Computed values

HSE06 run on zinc-blende SiC, Si-site vanadium, 3C polytype, charge -1, spin 1, about Td symmetry, nucleus: Si with 4 C at 1.89 Å, 5.34 Å from the atom with the most spin, mean of 12 alike (remark: the isotropic part lacks core polarization) finished: weakest principal silicon-29 hyperfine coupling = -0.39 MHz, intermediate-magnitude principal value of the ²⁹Si hyperfine tensor = -0.40 MHz, ²⁹Si principal hyperfine coupling constant of largest magnitude = -0.67 MHz